Crystal	System	Functional	Remark	Total adsorption energy of both molecules before reaction, negative if bound [eV]	ΔE_rxn (separated reactants → separated products) [eV]	Reaction energy to the adsorbed products, referenced to the separated reactants, excluding desorption [eV]	Energy of the desorbed gaseous product relative to its adsorbed state [eV]
amorphous SiO2 with 4.1 OH per nm²	etch step (*O)2SiF2 + HF(g) + H2O(g) → (*O)SiF3 + *OH + H2O(g) (HF breaking the Si-O back bond, with H2O as the proton's relay; once the site has reacted with 1 HF), at a site where one Si atom starts bonded to F at 1.57, F at 1.58, O at 1.59, O at 1.61 Å, 1.45 nm² cell	ωB97M-V//r²SCAN+rVV10 with a CCSD(T) cluster correction	not checked against measurements; one patch of a glass that a learned potential made; one site of one small amorphous model; the surface is metastable, as it has a lower form	-1.28	-0.57	-1.06	0.49